Calculated properties

Crystal & Space group & Theory & Result \\
\hline
Mg$_{2}$AgIn$_{8}$ & #123 & r²SCAN & Ag 4d electron count per atom (filled states) 9.7; occupied Ag 4d band center relative to the Fermi level -5.52 eV; In 5s electron count per atom (filled states) 1.3; occupied In 5s band center relative to the Fermi level -5.07 eV; In 5p electron count per atom (filled states) 2.1; occupied In 5p band center relative to the Fermi level -3.40 eV \\
SrNbO3 & Pnma & r²SCAN & Nb 4d electron count per atom (filled states) 3.0; occupied Nb 4d band center relative to the Fermi level -5.52 eV; O 2p electron count per atom (filled states) 5.0; occupied O 2p band center relative to the Fermi level -6.12 eV \\
La10Sb3Te3 & P-62m & r²SCAN+rVV10 & La 5d electron count per atom (filled states) 2.3; occupied La 5d band center relative to the Fermi level -1.68 eV; La 4f electron count per atom (filled states) 0.1; occupied La 4f band center relative to the Fermi level -1.66 eV; Sb 5s electron count per atom (filled states) 1.5; occupied Sb 5s band center relative to the Fermi level -9.34 eV \\
GdCoGa$_{5}$ & #123 & r²SCAN & Ga 4s electron count per atom (filled states) 1.1; occupied Ga 4s band center relative to the Fermi level -6.50 eV; Ga 4p electron count per atom (filled states) 2.0; occupied Ga 4p band center relative to the Fermi level -3.58 eV \\
Hf$_{2}$Ti$_{3}$Ga$_{4}$ & #14 & r²SCAN & Hf 5d electron count per atom (filled states) 3.0; occupied Hf 5d band center relative to the Fermi level -1.83 eV; Ti 3d electron count per atom (filled states) 2.8; occupied Ti 3d band center relative to the Fermi level -1.32 eV; Ga 4s electron count per atom (filled states) 1.1; occupied Ga 4s band center relative to the Fermi level -6.70 eV \\
In$_{4}$Bi$_{5}$ & #12 & r²SCAN+rVV10 & In 5s electron count per atom (filled states) 1.3; occupied In 5s band center relative to the Fermi level -5.10 eV; In 5p electron count per atom (filled states) 1.8; Bi 6s electron count per atom (filled states) 1.8; occupied Bi 6s band center relative to the Fermi level -10.78 eV; Bi 6p electron count per atom (filled states) 3.1 \\
Li$_{9}$Mg$_{3}$(PO$_{4}$)$_{4}$F$_{3}$ & #173 & r²SCAN & P 3p electron count per atom (filled states) 1.1; P 3p-band center vs. VBM (occupied states) -4.79 eV; O 2p electron count per atom (filled states) 5.2; O 2p-band center vs. VBM (occupied states) -2.46 eV; F 2p electron count per atom (filled states) 5.8; F 2p-band center vs. VBM (occupied states) -3.10 eV \\
Co(H2SeO3)2Cl2·2H2O & P21/c & r²SCAN+U+rVV10 & Cl 3p electron count per atom (filled states) 5.6; Cl 3p-band center vs. VBM (occupied states) -1.38 eV; O 2p electron count per atom (filled states) 4.8; O 2p-band center vs. VBM (occupied states) -4.03 eV \\
NiIr & #123 & r²SCAN & Ni 3d electron count per atom (filled states) 8.7; occupied Ni 3d band center relative to the Fermi level -2.27 eV; Ir 5d electron count per atom (filled states) 8.0; occupied Ir 5d band center relative to the Fermi level -3.59 eV \\
LiPa$_{2}$PuS$_{4}$ & #10 & r²SCAN & Pa 6d electron count per atom (filled states) 2.8; Pa 5f electron count per atom (filled states) 1.7; occupied Pa 5f band center relative to the Fermi level -1.23 eV; Pu 6d electron count per atom (filled states) 2.2; Pu 5f electron count per atom (filled states) 5.5; occupied Pu 5f band center relative to the Fermi level -0.91 eV \\
Sr$_{3}$Mg$_{2}$In$_{4}$ & #12 & r²SCAN & In 5s electron count per atom (filled states) 1.5; occupied In 5s band center relative to the Fermi level -5.41 eV; In 5p electron count per atom (filled states) 3.0; occupied In 5p band center relative to the Fermi level -1.53 eV \\
TiPd$_{3}$Cu & #63 & r²SCAN & Ti 3d electron count per atom (filled states) 2.7; occupied Ti 3d band center relative to the Fermi level -2.70 eV; Pd 4d electron count per atom (filled states) 9.3; occupied Pd 4d band center relative to the Fermi level -3.36 eV; Cu 3d electron count per atom (filled states) 9.7; occupied Cu 3d band center relative to the Fermi level -2.88 eV \\
Y$_{2}$Ni$_{3}$PtP$_{4}$ & #115 & r²SCAN & Y 4d electron count per atom (filled states) 2.3; occupied Y 4d band center relative to the Fermi level -3.76 eV; Ni 3d electron count per atom (filled states) 8.8; occupied Ni 3d band center relative to the Fermi level -2.76 eV; Pt 5d electron count per atom (filled states) 8.7; occupied Pt 5d band center relative to the Fermi level -4.54 eV \\
Ba$_{3}$U$_{2}$O$_{7}$ & #5 & r²SCAN+U & Ba 5p electron count per atom (filled states) 5.9; Ba 5p-band center vs. VBM (occupied states) -14.36 eV; U 6d electron count per atom (filled states) 1.5; U 6d-band center vs. VBM (occupied states) -5.51 eV; U 5f electron count per atom (filled states) 2.8; U 5f-band center vs. VBM (occupied states) -1.71 eV \\
La$_{4}$NS$_{3}$ & #65 & r²SCAN & La 5d electron count per atom (filled states) 1.7; occupied La 5d band center relative to the Fermi level -2.95 eV; La 4f electron count per atom (filled states) 0.2; occupied La 4f band center relative to the Fermi level -2.59 eV; N 2p electron count per atom (filled states) 4.0; occupied N 2p band center relative to the Fermi level -2.82 eV \\
HfZr$_{2}$TiN & #123 & r²SCAN & Hf 5d electron count per atom (filled states) 3.0; occupied Hf 5d band center relative to the Fermi level -1.17 eV; Zr 4d electron count per atom (filled states) 3.0; occupied Zr 4d band center relative to the Fermi level -1.73 eV; Ti 3d electron count per atom (filled states) 2.6; occupied Ti 3d band center relative to the Fermi level -1.71 eV \\